r²SCAN+rVV10 predicts that PbCuI3 in P3m1 (orbitals: Cu I Pb) has a Pb p-orbital character of the VBM in the freestanding monolayer of 0.0 %, a Cu s-projected share of the lowest unoccupied states of the isolated monolayer of 1 %, a Cu d character at the conduction band minimum of the free-standing monolayer of 0.0 %, an I s-projected share of the lowest unoccupied states of the isolated monolayer of 12 %, an I p contribution to the monolayer conduction band minimum of 8 % and a Pb s-projected share of the lowest unoccupied states of the isolated monolayer of 0.0 %.